First-principles data

tetragonal HfO$_{6}$Sr$_{2}$Ti (space group P4/mmm) | mBJ (remark: doubtful) | electron effective mass: 0.93 m_0
monoclinic C$_{2}$N$_{4}$OY$_{2}$ (space group C2/c), biaxially strained by +1% in the (001) plane, cell otherwise fixed | GGA-PBE (remark: doubtful) | electron effective mass: 1.86 m_0
trigonal MgO$_{3}$SnZn (space group P3m1) | LDA | electron effective mass: 0.33 m_0
monoclinic Hf$_{3}$S$_{8}$Sn (space group P2/m) | PBE+D3(BJ) (remark: doubtful) | electron effective mass: 0.41 m_0
Al4P3N (space group P-43m) | r²SCAN | electron effective mass: 0.28 m_0
Ta3NbO10 (space group Amm2), +1.5% uniaxial strain along [100] | GGA-PBE | electron effective mass: 0.83 m_0
orthorhombic Al$_{2}$In$_{2}$P$_{3}$Sb (space group Cmm2) | GGA-PBE | electron effective mass: 0.11 m_0
ScCu2GaO4 (space group P-3m1), at 12 GPa | GGA-PBE | electron effective mass: 0.48 m_0
monoclinic Mg$_{4}$O$_{8}$SnZr (space group P2/m), +3% biaxial strain parallel to (001) | rev-vdW-DF2 | electron effective mass: 0.38 m_0
orthorhombic Ba$_{2}$O$_{6}$TiZr (space group Pmm2), [001] axis strained uniaxially by +1.5% | GGA-PBEsol | electron effective mass: 0.71 m_0
Sn3CdO4 (space group P4mm) | LDA | electron effective mass: 1.03 m_0
hexagonal ordered Li$_{3}$P$_{0.5}$As$_{0.5}$ (space group P$\bar{6}$m2), +4.5% biaxial strain parallel to (10$\bar{1}$0) | GGA-PBE | electron effective mass: 0.31 m_0